Computed values

SiH2CH3* on mixed Ru/Si-terminated RuSi(110) (CsCl structure)
functional: rev-vdW-DF2
remark: this method missed its lab check
ΔEf (vs. CH4(g), SiH4(g), H2(g)): -1.16 eV

Al(N(CH3)2)(C2H5) adsorbed on Al/Sc-terminated Al3Sc(111)
functional: optB88-vdW//rev-vdW-DF2
remark: the same calculation in rev-vdW-DF2 missed its lab check
formation energy relative to Al(s), CH4(g), NH3(g) and H2(g): 1.26 eV

substitutional F at the O site in a-InGaZnO with In:Ga:Zn = 2:1:1, on O site, pre-defect bond distances to Ga/In/In = 1.87/2.05/2.14 Å, EC − EF = 0, w.r.t. ½F2 and ½O2
functional: DD-PBE0
remark: a learned potential made the glass; not checked against measurements; one site in one model; includes a lasting rearrangement of the glass
formation energy of the defect in the -1 charge state: 0.08 eV

atomic Si adsorbed on Al-terminated θ-CuAl2(001)
functional: r2SCAN+rVV10//rev-vdW-DF2
remark: the same calculation in rev-vdW-DF2 missed its lab check
reaction energy of formation from gaseous SiH4 and gaseous H2: -0.39 eV

Mo(HF)NF on Mo/N-terminated β-Mo2N(001)
functional: RPBE//rev-vdW-DF2
remark: the same calculation in rev-vdW-DF2 missed its lab check; some starts fell apart, so it may be short-lived
formation energy relative to Mo(s), HF(g), NH3(g) and H2(g): -0.01 eV

Mo(OH) adsorbate on Mo5Si3(110), Si-terminated
functional: r2SCAN+rVV10//rev-vdW-DF2
remark: the same calculation in rev-vdW-DF2 missed its lab check
formation energy E_f with respect to solid molybdenum and gaseous H2O and H2: -0.16 eV

CH3NCHCH on Co/Si-terminated CoSi(100)
functional: rev-vdW-DF2
remark: this method missed its lab check
ΔEf (vs. CH4(g), NH3(g), H2(g)): 2.77 eV

AlBrCl3 adsorbate on Al3Ti(110), Al-terminated
functional: RPBE//rev-vdW-DF2
remark: the same calculation in rev-vdW-DF2 missed its lab check; some starts fell apart, so it may be short-lived
formation energy relative to Al(s), HBr(g), HCl(g) and H2(g): -4.73 eV

H interstitial in amorphous Ga2O3, average over sites, Fermi energy at the conduction band bottom, with respect to ½H2
functional: DD-PBE0
remark: a learned potential made the glass; not checked against measurements
formation energy of the defect in the +1 charge state: 0.71 eV
formation energy of the defect in the -1 charge state: -0.25 eV
energy of formation at charge -1, taking only the hydride form for charge -1: -0.02 eV

NH adsorbed on Ni(111)
functional: RPBE//rev-vdW-DF2
remark: the same calculation in rev-vdW-DF2 missed its lab check
reaction energy of formation from gaseous NH3 and gaseous H2: 0.28 eV

N on O's site in amorphous In2O3, at an O site originally bonded to In at 2.07 Å, In at 2.08 Å, In at 2.14 Å, Fermi level at the conduction band minimum, against ½N2 and ½O2
functional: DD-PBE0
remark: a learned potential made the glass; not checked against measurements, and a related check on crystals missed; one site in one model
formation energy of the defect in the +1 charge state: 5.35 eV
formation energy of the defect in the -1 charge state: 4.39 eV

adsorbed CNH on Ru(0001)
functional: r2SCAN+rVV10//rev-vdW-DF2
remark: the same calculation in rev-vdW-DF2 missed its lab check
ΔEf (vs. CH4(g), NH3(g), H2(g)): 1.40 eV